First-principles data

According to r2SCAN, hexagonal MnWIr$_6$ intermetallic (space group P$\bar{6}$m2) (remark: not the ground state) has a formation energy of -0.3 eV atom⁻¹. At the rev-vdW-DF2 level, tetragonal ordered Sc$_{0.5}$In$_{0.25}$Al$_{0.25}$N (space group P4mm) (remark: doubtful: it includes the strain energy of another functional's geometry) shows a formation energy of -1.3 eV atom⁻¹.